Computed values

Task: estimate the DFT-r2SCAN result for the (001) facet of tetragonal Sr$_{2}$IrN$_{2}$ (space group I4/mmm).
Answer: surface energy σ 0.75 J/m²

Q: What does DFT-r2SCAN give for the (101) surface of Ca2AlCrO5 (space group Ima2) (remark: may be polar)?
A: The surface energy σ is 1.73 J/m².